| Crystal | Symmetry | System | Theory | Result | experiment |
|---|---|---|---|---|---|
| PdPtSbPb | P3m1 | - | GGA-PBE | density 11.88 g/cm3; average nearest-neighbor distance 2.778 Å; unit-cell edge length a 4.247 Å; c-axis lattice parameter 5.639 Å; mean distance between the lead site and the 6 closest atoms 2.847 Å | - |
| WSnSe4 | P-3m1, #164 | - | rev-vdW-DF2 | density 7.332 g/cm3; average nearest-neighbor distance 2.642 Å; unit-cell edge length a 3.632 Å; c-axis lattice parameter 12.26 Å; mean distance between the tungsten site and the 6 closest atoms 2.599 Å | - |
| rock-salt HfC | Fm-3m | - | GGA-PBE | density 12.61 g/cm3; average nearest-neighbor distance 2.323 Å; unit-cell edge length a 4.647 Å; mean distance between the hafnium site and the 6 closest atoms 2.323 Å | density = 12.67 g/cm³ (NaCl type, X-ray density), a = 4.64 Å |
| Na4H3F | Pm-3m, #221 | [110] axis strained uniaxially by +1% | GGA-PBEsol | density 1.760 g/cm3; average nearest-neighbor distance 2.368 Å; minimum first-shell distance around H 2.368 Å; maximum distance from H to its first-shell neighbors 2.383 Å; average Poisson strain -0.192 % | - |